Simulation summary

HfC (space group Fm-3m), in tension along [111], other stresses relaxed | r2SCAN (remark: past the first instability in r2SCAN) | distance between the Hf-C neighbours that the load stretches most (at 17.5% tensile strain) 2.430 Å | distance between the Hf-C neighbours that the load stretches most (at 20% tensile strain) 2.448 Å | distance between the Hf-C neighbours that the load stretches most (at 22.5% tensile strain) 2.465 Å | distance between the Hf-C neighbours that the load stretches most (at 25% tensile strain) 2.484 Å | distance between the Hf-C neighbours that the load stretches most (at 27.5% tensile strain) 2.503 Å | distance between the Hf-C neighbours that the load stretches most (at 30% tensile strain) 2.523 Å